## clean Mo(110) vs. SiOCH modelled as methylated a-SiO₂ with 2.8 Si-CH₃/nm² and 1.4 OH/nm², initial uptake of bis(ethylcyclopentadienyl)ruthenium after the inhibitor ethanol (100 Pa; a layer with a one-molecule gap in each cell wherever it stays), precursor partial pressure 10 Pa
transition-state theory on r2SCAN+rVV10 (no better than guessing on published processes) results
remark: this method missed its lab check on sticking probabilities; first steps on ideal surfaces, not a film's selectivity; one patch of a glass that a learned potential made; the limits are for a further step that takes 1 s or no time; the slab may have a lower form; this approach missed its lab check on selectivity; uptake on Mo(110) is rough; uptake on SiOCH is rough
lower bound on the base-10 logarithm of the uptake rate on Mo(110) relative to SiOCH at 150 °C: 10.4
upper limit of log10 of the uptake rate on Mo(110) over that on SiOCH at 150 °C: 14.3